Simulation summary

DFT-HSE06 predicts that N_i-Bi_Si in diamond cubic elemental silicon (q = +1, S = 1/2, approximate Cs symmetry) (remark: sensitive to the k-mesh) has a net unpaired spin on all bismuth atoms combined of 0.07 electrons, a net unpaired spin on all nitrogen atoms combined of 0.03 electrons and a net unpaired spin on all silicon atoms combined of 0.90 electrons.